Computed values

amorphous Y2O3, reaction Y-O + HCl → Y-Cl + H-O of one molecule with one Y-O bond, at one 2.16 Å bond picked as typical, with the attacked Y bonded to 5 O, and the leaving O to 4 Y at angles of 103°, 116° and 137° to the bond by r2SCAN+rVV10 (remark: this method missed its lab check on reaction energies; a learned potential made the glass; other bonds change too; the search is unsure in glasses with a metal; the molecule falls apart with no barrier; the attacked bond doesn't fully break; includes a lasting rearrangement of the glass) -> free energy of reaction (each gas at 1 bar, 25 °C) 0.24 eV, free energy of reaction (each gas at 1 bar, 400 °C) 0.85 eV, free energy of reaction (each gas at 1 bar, 900 °C) 1.64 eV
amorphous SiBCN with 8 at.% H (Si28B24N54C8H10 model), reaction B-C + CH3OH → B-OCH3 + H-C of one molecule with one B-C bond, at one 1.42 Å bond picked for a low product, with the attacked B bonded to 1 N and 1 C, and the leaving C to 1 B and 2 Si at angles of 117° and 125° to the bond by r2SCAN+rVV10 (remark: this method missed its lab check on reaction energies; the glass is a bond-switching model; this glass's gap and easiest reactions may be those of defects; the molecule splits at another bond first; the attacked bond doesn't fully break) -> free energy of reaction (each gas at 1 bar, 25 °C) -1.64 eV, free energy of reaction (each gas at 1 bar, 400 °C) -0.92 eV, free energy of reaction (each gas at 1 bar, 900 °C) 0.00 eV
a-LaAlO3, reaction Al-O + H2O → Al-OH + H-O of one molecule with one Al-O bond, for one 1.75 Å bond taken as typical, with O (coordinated to 2 Al and 2 La, at 85°, 121° and 126° to the bond) displaced from the attacked Al (4-fold coordinated by O) by r2SCAN+rVV10 (remark: this method missed its lab check on reaction energies; a learned potential made the glass; other bonds change too; the search is unsure in glasses with a metal) -> free energy of reaction (each gas at 1 bar, 25 °C) 0.75 eV, free energy of reaction (each gas at 1 bar, 400 °C) 1.41 eV, free energy of reaction (each gas at 1 bar, 900 °C) 2.25 eV
methyl-terminated OSG (SiCOH) with Me/Si ≈ 0.33 (Si30C10O55H30 cell), reaction Si-O + HBr → Si-Br + H-O of one molecule with one Si-O bond, attack on Si bonded to 3 O and 1 C, cleaving one typical 1.63 Å bond to O that bridges 2 Si at 144° by r2SCAN+rVV10 (remark: this method missed its lab check on reaction energies; the glass is a bond-switching model; the attacked bond doesn't fully break) -> free energy of reaction (each gas at 1 bar, 25 °C) 1.70 eV, free energy of reaction (each gas at 1 bar, 400 °C) 2.28 eV, free energy of reaction (each gas at 1 bar, 900 °C) 3.02 eV
amorphous GeS2, reaction Ge-S + H2 → Ge-H + H-S of one molecule with one Ge-S bond, at one 2.26 Å bond picked as typical, with the attacked Ge bonded to 4 S, and the leaving S to 2 Ge at an angle of 83° to the bond by r2SCAN+rVV10 (remark: this method missed its lab check on reaction energies; a learned potential made the glass) -> free energy of reaction (each gas at 1 bar, 25 °C) 0.87 eV, free energy of reaction (each gas at 1 bar, 400 °C) 1.31 eV, free energy of reaction (each gas at 1 bar, 900 °C) 1.89 eV
a-La2Si2O7, reaction La-O + HBr → La-Br + H-O of one molecule with one La-O bond, at one 2.41 Å bond chosen for a low-lying TS, where the attacked La has 7 O neighbors and the leaving O has 1 Si and 2 La, at 97° and 121° to the bond by r2SCAN+rVV10 (remark: this method missed its lab check on reaction energies; a learned potential made the glass; other bonds change too; the search is unsure in glasses with a metal; the molecule falls apart with no barrier; the attacked bond doesn't fully break) -> free energy of reaction (each gas at 1 bar, 25 °C) -0.82 eV, free energy of reaction (each gas at 1 bar, 400 °C) -0.24 eV, free energy of reaction (each gas at 1 bar, 900 °C) 0.50 eV
a-GeSe2, reaction Ge-Se + HCl → Ge-Cl + H-Se of one molecule with one Ge-Se bond, for one 2.4 Å Ge–Se bond selected for low product energy, attacked Ge coordinated by 4 Se, leaving Se by 2 Ge, Ge–Se–Ge angle 79° by r2SCAN+rVV10 (remark: this method missed its lab check on reaction energies; a learned potential made the glass) -> free energy of reaction (each gas at 1 bar, 25 °C) 0.14 eV, free energy of reaction (each gas at 1 bar, 400 °C) 0.68 eV, free energy of reaction (each gas at 1 bar, 900 °C) 1.35 eV
a-Nb2O5, reaction Nb-O + NH3 → Nb-NH2 + H-O of one molecule with one Nb-O bond, single typical site: bond length 2.05 Å, Nb under attack with 7 O neighbors, departing O with 2 Nb neighbors and a bond angle of 110° by r2SCAN+rVV10 (remark: this method missed its lab check on reaction energies; a learned potential made the glass; other bonds change too; the search is unsure in glasses with a metal; the attacked bond doesn't fully break) -> free energy of reaction (each gas at 1 bar, 25 °C) 0.75 eV, free energy of reaction (each gas at 1 bar, 400 °C) 1.40 eV, free energy of reaction (each gas at 1 bar, 900 °C) 2.21 eV
a-La2O3, reaction La-O + HBr → La-Br + H-O of one molecule with one La-O bond, at one representative 2.48 Å La–O bond, attacked La coordinated by 7 O, leaving O by 4 La at 93°, 98° and 103° to that bond by r2SCAN+rVV10 (remark: this method missed its lab check on reaction energies; a learned potential made the glass; other bonds change too; the search is unsure in glasses with a metal; the molecule falls apart with no barrier; the attacked bond doesn't fully break; includes a lasting rearrangement of the glass) -> free energy of reaction (each gas at 1 bar, 25 °C) -0.50 eV, free energy of reaction (each gas at 1 bar, 400 °C) 0.09 eV, free energy of reaction (each gas at 1 bar, 900 °C) 0.86 eV
a-Na2Si2O5, reaction Na-O + HF → Na-F + H-O of one molecule with one Na-O bond, at one 2.39 Å bond picked as typical, with the attacked Na bonded to 4 O, and the leaving O to 1 Si and 5 Na at angles of 80°, 81°, 105°, 117° and 155° to the bond by r2SCAN+rVV10 (remark: this method missed its lab check on reaction energies; a learned potential made the glass; other bonds change too; the search is unsure in glasses with a metal; the molecule falls apart with no barrier) -> free energy of reaction (each gas at 1 bar, 25 °C) -0.53 eV, free energy of reaction (each gas at 1 bar, 400 °C) 0.06 eV, free energy of reaction (each gas at 1 bar, 900 °C) 0.83 eV
methyl-terminated OSG (SiCOH) with Me/Si = 1.0 (Si22C22O33H66 cell), reaction Si-O + CH3OH → Si-OCH3 + H-O of one molecule with one Si-O bond, attack on Si bonded to 3 O and 1 C, cleaving one typical 1.63 Å bond to O that bridges 2 Si at 148° by r2SCAN+rVV10 (remark: this method missed its lab check on reaction energies; the glass is a bond-switching model) -> free energy of reaction (each gas at 1 bar, 25 °C) 0.69 eV, free energy of reaction (each gas at 1 bar, 400 °C) 1.35 eV, free energy of reaction (each gas at 1 bar, 900 °C) 2.18 eV
amorphous In2O3, reaction In-O + HCl → In-Cl + H-O of one molecule with one In-O bond, at one 2.24 Å bond picked as typical, with the attacked In bonded to 6 O, and the leaving O to 4 In at angles of 90°, 110° and 167° to the bond by r2SCAN+rVV10 (remark: this method missed its lab check on reaction energies; a learned potential made the glass; other bonds change too; the search is unsure in glasses with a metal; the molecule falls apart with no barrier; includes a lasting rearrangement of the glass) -> free energy of reaction (each gas at 1 bar, 25 °C) 1.96 eV, free energy of reaction (each gas at 1 bar, 400 °C) 2.60 eV, free energy of reaction (each gas at 1 bar, 900 °C) 3.42 eV
a-HfSiO4, reaction Si-O + HCl → Si-Cl + H-O of one molecule with one Si-O bond, for one 1.57 Å Si–O bond chosen for a low-energy transition state, attacked Si bonded to 4 O, leaving O bonded to 1 Si and 1 Hf with a bond angle of 163° by r2SCAN+rVV10 (remark: this method missed its lab check on reaction energies; a learned potential made the glass; other bonds change too; the search is unsure in glasses with a metal; the molecule splits at another bond first; the attacked bond doesn't fully break) -> free energy of reaction (each gas at 1 bar, 25 °C) 1.18 eV, free energy of reaction (each gas at 1 bar, 400 °C) 1.78 eV, free energy of reaction (each gas at 1 bar, 900 °C) 2.56 eV
amorphous SiOₓ with x = 1.75 (modelled as Si40O70), reaction Si-Si + HCl → Si-Cl + H-Si of one molecule with one Si-Si bond, at one 2.35 Å bond picked for a low transition state, with the attacked Si bonded to 3 O and 1 Si, and the leaving Si to 3 O and 1 Si at angles of 102°, 103° and 132° to the bond by r2SCAN+rVV10 (remark: this method missed its lab check on reaction energies; the glass is a bond-switching model) -> free energy of reaction (each gas at 1 bar, 25 °C) 0.70 eV, free energy of reaction (each gas at 1 bar, 400 °C) 1.32 eV, free energy of reaction (each gas at 1 bar, 900 °C) 2.11 eV
a-ZnSnO3, reaction Zn-O + NH3 → Zn-NH2 + H-O of one molecule with one Zn-O bond, for one 2.1 Å bond taken as typical, with O (coordinated to 3 Zn and 1 Sn, at 89°, 107° and 148° to the bond) displaced from the attacked Zn (6-fold coordinated by O) by r2SCAN+rVV10 (remark: this method missed its lab check on reaction energies; a learned potential made the glass; other bonds change too; the search is unsure in glasses with a metal; the energy may include a settling of the glass) -> free energy of reaction (each gas at 1 bar, 25 °C) 2.04 eV, free energy of reaction (each gas at 1 bar, 400 °C) 2.73 eV, free energy of reaction (each gas at 1 bar, 900 °C) 3.63 eV
amorphous SiC:H with a hydrogen content of 42 at.% (simulation cell Si40C44H60), reaction Si-H + CH3OH → Si-OCH3 + H2 of one molecule with one Si-H bond, for one typical Si–H bond of length 1.49 Å, with Si bound to 1 H and 3 C and the departing H bound to 1 Si by r2SCAN+rVV10 (remark: this method missed its lab check on reaction energies; the glass is a bond-switching model) -> free energy of reaction (each gas at 1 bar, with the by-product removed to the gas, 25 °C) -0.35 eV, free energy of reaction (each gas at 1 bar, with the by-product removed to the gas, 400 °C) -0.10 eV, free energy of reaction (each gas at 1 bar, with the by-product removed to the gas, 900 °C) 0.17 eV
amorphous HfO2, reaction Hf-O + H2S → Hf-SH + H-O of one molecule with one Hf-O bond, at one 2.12 Å bond picked for a low transition state, with the attacked Hf bonded to 7 O, and the leaving O to 3 Hf at angles of 103° and 141° to the bond by r2SCAN+rVV10 (remark: this method missed its lab check on reaction energies; a learned potential made the glass; other bonds change too; the search is unsure in glasses with a metal; the attacked bond doesn't fully break) -> free energy of reaction (each gas at 1 bar, 25 °C) 1.28 eV, free energy of reaction (each gas at 1 bar, 400 °C) 1.94 eV, free energy of reaction (each gas at 1 bar, 900 °C) 2.79 eV
amorphous SnO2, reaction Sn-O + CH3OH → Sn-OCH3 + H-O of one molecule with one Sn-O bond, at one 2.13 Å bond picked as typical, with the attacked Sn bonded to 6 O, and the leaving O to 3 Sn at angles of 99° and 105° to the bond by r2SCAN+rVV10 (remark: this method missed its lab check on reaction energies; a learned potential made the glass; other bonds change too; the search is unsure in glasses with a metal; the molecule falls apart with no barrier; the attacked bond doesn't fully break; includes a lasting rearrangement of the glass) -> free energy of reaction (each gas at 1 bar, 25 °C) 2.47 eV, free energy of reaction (each gas at 1 bar, 400 °C) 3.23 eV, free energy of reaction (each gas at 1 bar, 900 °C) 4.20 eV
amorphous SiO2 containing one OH for every six silicon atoms (simulated as Si36O75H6), reaction Si-OH + HBr → Si-Br + H2O of one molecule with one Si-OH bond, reaction at Si in 4-fold O coordination, cleaving a representative 1.61 Å bond to O that links 1 H and 1 Si at an angle of 120° by r2SCAN+rVV10 (remark: this method missed its lab check on reaction energies; the glass is a bond-switching model) -> free energy of reaction (each gas at 1 bar, with the by-product removed to the gas, 25 °C) 0.50 eV, free energy of reaction (each gas at 1 bar, with the by-product removed to the gas, 400 °C) 0.49 eV, free energy of reaction (each gas at 1 bar, with the by-product removed to the gas, 900 °C) 0.49 eV
B/P co-doped amorphous silica (3 B and 2 P per 14 Si, Si28B6P4O75 supercell), reaction B-O + H2S → B-SH + H-O of one molecule with one B-O bond, one typical site, d(B–O) = 1.35 Å, ∠B–O–Si = 142°, attacked B coordination 3 O, leaving O coordination 1 B + 1 Si by r2SCAN+rVV10 (remark: this method missed its lab check on reaction energies; the glass is a bond-switching model) -> free energy of reaction (each gas at 1 bar, 25 °C) 1.49 eV, free energy of reaction (each gas at 1 bar, 400 °C) 2.11 eV, free energy of reaction (each gas at 1 bar, 900 °C) 2.89 eV
Si32C16O48H32 supercell representing OSG (SiCOH) with one CH2 bridge per three oxygen bridges, reaction Si-C + HBr → Si-Br + H-C of one molecule with one Si-C bond, one typical bond, r = 1.85 Å, θ(Si–C–X) = 109°/109°/110°, nearest neighbors of attacked Si: 2 O and 2 C, of leaving C: 2 H and 2 Si by r2SCAN+rVV10 (remark: this method missed its lab check on reaction energies; the glass is a bond-switching model) -> free energy of reaction (each gas at 1 bar, 25 °C) 0.99 eV, free energy of reaction (each gas at 1 bar, 400 °C) 1.56 eV, free energy of reaction (each gas at 1 bar, 900 °C) 2.30 eV